Calculated properties

a-Ga-Zn-O (cation ratio Ga:Zn = 1:5), Zn atom (bonded to 4 O; 3.28 Å from the defect) at interstitial H (charge +1; as a hydroxyl; nearest metals Zn at 2.3 Å, Zn at 2.5 Å, Zn at 2.5 Å, Zn at 2.6 Å and Zn at 2.7 Å) by HSE06 on r²SCAN geometries (remark: such values missed their lab check; a learned potential made the glass) -> ⁶⁷Zn quadrupolar coupling constant C_Q 24.5 MHz
a-Ga-Zn-O (cation ratio Ga:Zn = 1:2), Zn atom (bonded to 4 O; 3.25 Å from the defect) at an O vacancy (charge +2; the missing O was bonded to 1 Ga and 2 Zn; nearest metals Zn at 2.4 Å, Ga at 2.4 Å, Zn at 3.0 Å, Zn at 3.2 Å and Zn at 3.5 Å) by HSE06 on r²SCAN geometries (remark: such values missed their lab check; a learned potential made the glass) -> ⁶⁷Zn quadrupolar coupling constant C_Q 17.8 MHz
a-In-Zn-O (cation ratio In:Zn = 1:2), Zn atom (bonded to 4 O; 2.66 Å from the defect) at an O vacancy holding two H (charge 0; as two H on metals; the missing O was bonded to 1 In and 3 Zn; nearest metals Zn at 1.9 Å, Zn at 2.0 Å, In at 2.1 Å, Zn at 2.7 Å and Zn at 2.9 Å) by r2SCAN meta-GGA (remark: such values missed their lab check; a learned potential made the glass; the sign means little, as η is near 1) -> ⁶⁷Zn quadrupolar coupling constant C_Q -32.9 MHz, electric field gradient asymmetry parameter 0.98
a-Ga-Zn-O (cation ratio Ga:Zn = 1:1), Zn atom (bonded to 3 O; 3.67 Å from the defect) at an O vacancy (charge 0; the missing O was bonded to 2 Ga and 1 Zn; nearest metals Ga at 1.5 Å, Ga at 1.6 Å, Zn at 2.3 Å, Zn at 3.3 Å and Ga at 3.6 Å) by LAK on r²SCAN geometries (remark: such values missed their lab check; a learned potential made the glass) -> ⁶⁷Zn quadrupolar coupling constant C_Q 56.8 MHz